| Compound | Symmetry | System | observed | Method | Result |
|---|---|---|---|---|---|
| Cd2Mg2SSe3 | Amm2, orthorhombic | - | - | r²SCAN-L | volume per atom 26.6 Å³/atom |
| Rb2PdF5 | P4/mmm, tetragonal | - | - | DFT-LDA | density of states N(E) averaged over approximately EF ± 0.2 eV 0.062 states/eV per atom |
| VRuIrGa | F-43m, cubic | - | - | GGA-PBEsol | volume per atom 13.4 Å³/atom |
| Ba2Sb2O7 | Imma, orthorhombic | - | - | r2SCAN meta-GGA | ΔEf -2.24 eV per atom |
| PbSi2CGe2 | P3m1, trigonal | (11-20) biaxial strain, ε = +3% | - | PBEsol+D3(BJ) | volume per atom 20.9 Å³/atom |
| YNi4Sn | Cmmm, orthorhombic | - | - | mBEEF | calculated bandgap 0.00 eV |
| Ba8P4SO | C2/m, monoclinic | - | - | r²SCAN+D3(BJ)-ATM | largest normal-mode wavenumber at the simulation cell's Brillouin-zone center 352.9 cm^-1 |
| ZrPd3 | I4/mmm | - | - | AM05 | density of states N(E) averaged over approximately EF ± 0.2 eV 0.388 states/eV per atom; Fermi velocity averaged over the Fermi surface 4.746 10⁵ m/s |
| YCdCu | I4mm, tetragonal | - | - | HSE12s | calculated bandgap 0.00 eV |
| MoTaNbC3 | P4mm, tetragonal | - | - | r2SCAN meta-GGA | volume per atom 10.9 Å³/atom |
| scheelite SrWO4 | I41/a | -0.8% uniaxial strain along [110] | unstrained SrWO4 (scheelite, I41/a): refractive index = 1.8696 (at 546.1 nm, in the basal plane) | GGA-PBEsol | lowest zone-center optical phonon frequency (negative if imaginary) 67.80 cm^-1; orientationally averaged electronic relative permittivity εr,∞ 3.632; directionally averaged long-wavelength refractive index 1.906 |
| Cd5HgSe4Te2 | P3m1, trigonal | +4.5% strain along the [11-20] axis, no transverse cell relaxation | - | r2SCAN meta-GGA | mean distance to the closest neighbouring atom 2.714 angstrom; shortest Cd nearest-neighbour distance 2.685 angstrom; first-shell Cd bond distance (max.) 2.873 angstrom |